DFT results

DFT (r2SCAN) gives Al solute atom at an Ru lattice site near the I2 SF on (0001) of Ru [No. 194] (remark: not checked against measurements; the reference site may not be converged) a segregation energy (on the site nearest the fault plane, negative if bound) of -0.413 eV.
HSE06 on r2SCAN geometries (VASP) gives Si_C at a single Shockley stacking fault (1SSF) of type (3,1) on (0001) in SiC [No. 186] (4H polytype, Zhdanov symbol read towards the Si-terminated face, charge state q = 0) (remark: not checked against measurements) a segregation energy (on the site nearest the fault plane, negative if bound, from the bulk's cubic site) of 0.007 eV.